Calculated properties

Within HSE06 on r2SCAN geometries, a Ga atom (bonded to 4 O; 3.65 Å from the defect) at an O vacancy (charge +2; the missing O was bonded to 2 Ga; nearest metals Ga at 2.7 Å, Ga at 2.7 Å, Ga at 2.9 Å, Ga at 2.9 Å and Ga at 3.4 Å) in amorphous In-Ga-O with In:Ga = 1:5 (remark: such values missed their lab check; a learned potential made the glass; includes a lasting rearrangement of the glass) is found to have a ⁷¹Ga C_Q of -12.3 MHz.
Within r2SCAN+rVV10, AlEt3 adsorbed on Si0.5Ge0.5(100)-(2×1), with one Cl on each dimer atom (coverage 0.82 per nm², reacted: split into AlC4H10Cl (with Cl from the surface, unbound) and C2H5 (on Si), 1 Al-C bond opened) (remark: not checked against measurements; one random arrangement of the alloy; counts from the monomer, though the vapour can be largely dimers; other products may be lower) is found to have a reactive adsorption energy from the gas (negative if exothermic) of -1.85 eV.
Within PBEsol with a finer k-mesh on r2SCAN+rVV10 geometries, a ferroelectric Pca2_1 Hf0.5Zr0.5O2(001) film sandwiched between W(110) electrodes under short-circuit conditions (film 8 cation planes thick, ordered alloying, bcc W at the film's in-plane lattice constant, sharp monodomain, cubic fluorite reference for P, Ti monolayer substituting the top electrode's film-side first plane, polarization pointing from the bottom interface toward the top) (remark: the same calculation in HSE06 missed its lab check; a band edge is near the Fermi level in r2SCAN+rVV10, so carriers may spill into the film; electrons in the film probably pin an interface's barrier) is found to have an n-type Schottky barrier with polarisation pointing away from the interface of 1.17 eV, an electron SBH at the interface on the head side of the polarization vector of 0.25 eV, a Φ_p (P pointing away from the interface) of 2.85 eV and a Schottky barrier for holes Φ_Bp (P toward the contact) of 3.77 eV.
the reaction Si2H6* → SiH3SiH2* + H* on Si-terminated PtSi(011) (axes b < a < c) precovered with 4.4 PF3 per nm² (surface cell area 1.58 nm²) was studied in harmonic transition-state theory on optB88-vdW//rev-vdW-DF2 (remark: the same calculation in rev-vdW-DF2 missed its lab check on clean surfaces' barriers; the layer rearranges into a lower form than its reference; the layer has a lower arrangement that the search missed; the barrier may be too high, as the path starts above the reactants' lowest state; counts from the reactant's rearranged layer; the top may be too high, as its layer is in a higher form than the reactant's; the search may have missed a lower arrangement of the layer), where its log₁₀ of the forward rate constant k_f (s⁻¹) at 200 °C equals -3.0, its log₁₀ of the forward rate constant k_f (s⁻¹) at 300 °C equals -0.5 and its log₁₀ of the forward rate constant k_f (s⁻¹) at 400 °C equals 1.2.
Within rev-vdW-DF2, a 6-atom W cluster on clean h-La2O3(0001) (minimum-energy configuration found, non-reacted with the surface) (remark: the same calculation in r2SCAN+rVV10 missed its lab check; rests on an intact structure that is metastable against reacting with the surface; the program warned about an electronic state) is found to have a −E_form per atom of the adsorbed cluster, relative to isolated adatoms (positive = stable) of 3.08 eV, an E_detach (one atom to an isolated adatom) of 4.06 eV, an energy per metal atom referenced to the bulk phase of the metal of 2.77 eV, a binding energy per atom relative to free atoms (positive = bound) of 5.96 eV, a ΔE of fission into supported clusters of size 4 and 2 of 4.99 eV and a ΔE of fission into supported clusters of size 3 and 3 of 4.96 eV.
Within r2SCAN, S on N's site next to interstitial F in wurtzite GaN in P63mc (charge 0, Cs symmetry, local vibrational mode: the 5th highest of 7, in a phonon gap) is found to have a squared amplitude of the normalised mass-weighted eigenvector on one N atom at a distance of 2.43 Å from the defect F of 0.02 and an angle of the mode eigenvector to the crystallographic c axis at the defect's fluorine atom of 61 °.
the transition state of the gas-phase reaction Ru(C2H5)Cp(CO)2 + Si(OH)(OSiH3)3 → Ru(C2H5)(OH)(CO)2 + Si(OSiH3)3(cyclo[CHCHCHCHCH]) (singlet path, step 1 of 2; second reactant: a molecular model of a lone silanol; surface modeled: silica) was studied in ωB97X-D3(BJ) (remark: another of the model's groups binds in the highest saddle, which may lie too low), where its length of the Ru–C bond that is cleaved in the reaction equals 2.37 Å, its bond order (Mayer) of the Ru–C bond broken on going from reactants to products equals 0.96, its length of the Si–O bond that is cleaved in the reaction equals 1.70 Å, its bond order (Mayer) of the Si–O bond broken on going from reactants to products equals 0.96, its separation of the ruthenium and oxygen atoms between which the reaction forms a bond equals 2.14 Å and its Mayer bond order for the ruthenium–oxygen bond established in the course of the reaction equals 0.20.
Sb diffusion by exchange with a vacancy in orthorhombic titanium disilicide in Fddd (substitutional on the Si site, paired with V_Si, lattice parameters a < b < c) was studied in optB86b-vdW on r2SCAN geometries (remark: not checked against measurements), where its solute–vacancy binding energy (positive = attractive) equals 0.50 eV.
Within r2SCAN, an O atom (bonded to 1 In and 2 Zn; 3.46 Å from the defect) at an O vacancy holding one H (charge +1; as H on metal; the missing O was bonded to 3 In and 1 Zn; nearest metals In at 2.0 Å, Zn at 2.2 Å, In at 2.2 Å, In at 2.7 Å and Zn at 3.3 Å) in amorphous In-Zn-O with In:Zn = 2:1 (remark: not checked against measurements; a learned potential made the glass; without the cell's charged background, about 0.2 eV higher per unit of positive charge; with the core hole its sign may differ) is found to have an initial-state ΔBE(O 1s) vs. the O mean in the defect-free film of -0.71 eV and an O 1s binding energy shift in the initial-state approximation, relative to the same atom without the defect of -0.02 eV.
Within rev-vdW-DF2, the band of the bend of OH bonded to two Zr (the highest in wavenumber of 4 such; 4 modes per cell) on hydroxylated (001)-oriented monoclinic ZrO2 surface with 7.5 × 10¹⁴ bridging OH/cm² (cell area 1.1 nm²) (remark: such values missed their lab check in r2SCAN+rVV10) is found to have an ω_harm (intensity-weighted mean) of 1028 1/cm.
Within r2SCAN-D4//ωB97X-D3(BJ), the gas-phase TaCl5 + GeH4 ligand-exchange product complex before dissociation into TaHCl4 and GeH3Cl (singlet state) (remark: not checked against measurements) is found to have a ΔH(298 K) relative to separated reactants of 44.2 kJ/mol.
Within PBEsol, antipolar orthorhombic (Pbca) HfO2 with Sc on 12.5% of the cation sites and compensating vacancies on 3.12% of the O sites (clamped to the polar phase's (001) plane at +2% biaxial strain, in its own lowest orientation, one quasi-random Hf28Sc4O62 cell) (remark: not checked against measurements) is found to have a calculated electronic band gap (counting any defect levels) of 3.69 eV.
Within ωB97M-V/SMD//B3LYP-D4 with 12 explicit outer waters, the aqueous equilibrium [Sr(C2H6O7P2)(H2O)5] + 2 H2O ⇌ [Sr(C2H5O7P2)(H2O)7]⁻ + H⁺ (ligand, in any protonation state: 1-hydroxyethane-1,1-diphosphonate) (remark: this method missed its lab check; the method's mean absolute error on like measurements is 1.6 log units) is found to have an ionisation constant pKa at 25 °C of 8.0 and a standard reaction Gibbs energy at 25 °C of 45.5 kJ/mol.
Within r2SCAN on r2SCAN+rVV10 geometries, an S atom (bonded to H and C, and to Ti of the surface) of intact adsorbed MeSH on bare (101) surface of anatase TiO2 (coverage 0.86 × 10¹⁴ cm⁻²) is found to have a ground-state partial charge on S from Bader analysis of -0.04 e, a Bader charge of S with the core hole (hole charge included) of -0.06 e and a core-hole-induced increase in the adsorbate's Bader electron count (overestimates CT) of 0.18.
Within LAK on r2SCAN geometries, an O atom (bonded to 2 Ga and 1 Zn; 2.84 Å from the defect) at interstitial H (charge +1; as a hydroxyl; nearest metals Ga at 2.5 Å, Zn at 2.6 Å, Ga at 2.7 Å, In at 2.7 Å and In at 2.8 Å) in amorphous oxide with a metal composition of In:Ga:Zn = 1:1:2 (remark: such values missed their lab check; a learned potential made the glass; includes a lasting rearrangement of the glass) is found to have an electric quadrupole coupling constant C_Q of the O-17 nucleus of 4.69 MHz.
Within a mean-field microkinetic model on rev-vdW-DF2 (worse than guessing on published processes), thermal ALD of RuAl on Al/Ru-terminated RuAl(110) from Ru(chd)(CO)3, then Al(C2H5)3 (doses: 10 Pa for 2 s then 100 Pa for 10 s, with 5 s purges, chd: 1,3-cyclohexadiene) (remark: this model missed its lab check; growth from the precursor alone may be false; the model has no sink for the precursor's carbon, so any that stays limits growth; no growth of RuAl, with solid Al2O3 favoured; that may be false, as this functional puts deposition too far uphill; not yet steady) is found to have a net areal density of Al atoms added per cycle at 100 °C of 0.045 atoms/nm² and a net areal density of Ru atoms added per cycle at 100 °C of 0.00 atoms/nm².
A surface O atom (bonded to 3 Al; 2.5 Å below the adsorbate-free surface's top heavy atom; one of 2 alike) beside reacted HfCl4 (split into Cl3Hf (on F) and Cl (on Al)) on fluorinated α-Al2O3(1-102) (8.2 nm⁻² terminal F, 8.2 nm⁻² bridging F) (coverage 0.82 × 10¹⁴ cm⁻²) was studied in PBEsol ΔSCF on r2SCAN+rVV10 geometries (remark: its lab check passed, but had no case like this; the surface is metastable, as it has a lower form; other products may be lower), where its BE(O 1s) relative to E_vac of the surface prior to adsorption (single-line experimental calibration) equals 540.22 eV and its ΔBE(O 1s) vs. the substrate peak equals -0.76 eV.
gaseous Zn(NHtBu)2 (name: bis(tert-butylamido)zinc) was studied in binary-encounter-Bethe (BEB) theory on G0W0 levels//ωB97X-D3(BJ) (remark: not checked against measurements), where its electron-impact total ionization cross section (TICS) at 10 eV equals 0.595 Å², its electron-impact total ionization cross section (TICS) at 12 eV equals 1.40 Å², its electron-impact total ionization cross section (TICS) at 15 eV equals 4.44 Å², its electron-impact total ionization cross section (TICS) at 20 eV equals 11.1 Å², its electron-impact total ionization cross section (TICS) at 30 eV equals 20.9 Å² and its electron-impact total ionization cross section (TICS) at 50 eV equals 29.2 Å².
KNbO3 perovskite ((110)-oriented film under -2% biaxial strain, Amm2 phase, pseudocubic axes with a ≤ b) was studied in PBEsol (remark: the same calculation in r2SCAN+rVV10 missed its lab check; the cell is polar, so this may be a frozen ferroelectric's response; r2SCAN+rVV10 missed a lab check of how strain shifts anatase's soft mode), where its frequency of the soft mode polarized along a equals 230 1/cm, its soft-mode wavenumber along b equals 230 1/cm, its soft-mode frequency along the c axis equals 113 1/cm, its fractional soft-mode contribution to ε_ion along a equals 0.32, its soft-mode share of the b-axis lattice permittivity equals 0.32 and its Δε_soft/ε_ion along c equals 0.95.
Within r2SCAN, a Zn atom (bonded to 4 O; 3.37 Å from the defect) at an O vacancy (charge +2; the missing O was bonded to 2 In and 2 Zn; nearest metals Zn at 2.2 Å, Zn at 2.2 Å, Ga at 2.7 Å, In at 2.8 Å and In at 2.9 Å) in amorphous oxide with a metal composition of In:Ga:Zn = 1:1:4 (remark: not checked against measurements; a learned potential made the glass; without the cell's charged background, about 0.2 eV higher per unit of positive charge; with the core hole its sign may differ) is found to have an initial-state ΔBE(Zn 1s) vs. the Zn mean in the defect-free film of 0.46 eV and a Zn 1s binding energy shift in the initial-state approximation, relative to the same atom without the defect of 0.13 eV.
Within r2SCAN, an O atom (bonded to 1 In and 2 Ga; 3.89 Å from the defect) at an O vacancy holding one H (charge -1; as H on metal; the missing O was bonded to 4 In; nearest metals In at 2.1 Å, In at 2.2 Å, In at 2.3 Å, In at 2.4 Å and Ga at 2.7 Å) in amorphous In-Ga-O with In:Ga = 2:1 (remark: not checked against measurements; a learned potential made the glass; it may ionize in a larger cell; metals trap two of the electrons, and in HSE06 such forms are almost never as stable as charge +1; without the cell's charged background, about 0.2 eV higher per unit of positive charge; with the core hole its sign may differ) is found to have an initial-state ΔBE(O 1s) vs. the O mean in the defect-free film of 0.43 eV and an O 1s binding energy shift in the initial-state approximation, relative to the same atom without the defect of 0.00 eV.
Within RPBE//r2SCAN+rVV10, the reaction O-SiHCl2* + NH3 → O-SiCl2(NH2)* + H2 (co-reactant's ligand exchange; following O-H* + SiHCl3 → O-SiHCl2* + HCl; the grafted Si is bonded to one O of the surface) on α-cristobalite SiO2(101) with a single-silanol surface concentration of 4.9 × 10¹⁴ cm⁻² (1.63 nm² supercell) (remark: r2SCAN+rVV10 missed its lab check on barriers) is found to have an activation energy from the adsorbed state of 1.34 eV, an E(TS) − E(separated reactants) of 1.24 eV and a ΔE‡_rev (adsorbed products → TS) of 1.59 eV.
Within HSE06, Ag_Hf in monoclinic hafnium(IV) oxide in P21/c (charge -2, spin 1/2, about C1 symmetry, nucleus: Ag with 4 O at 2.06 to 2.23 Å, part of the defect and with the most spin) (remark: transition-metal guests' couplings missed their lab check; the orbital term is left out, and may be large) is found to have a Fermi contact term a for ¹⁰⁷Ag of 120 MHz and a (A_∥ − A_iso)/2 for ¹⁰⁷Ag of 35.7 MHz.
Within TASK on r2SCAN geometries, N-substituted CdTe (F-43m, 3.12% N occupancy on the Te site, 4.5×10²⁰ cm⁻³) (periodically repeated neutral impurity, at the pure host's r2SCAN+rVV10 lattice constants, SOC not included) (remark: the same calculation in HSE06 missed its lab check) is found to have a calculated dopant-induced band-gap change ΔE_g between host-derived band edges of -0.260 eV.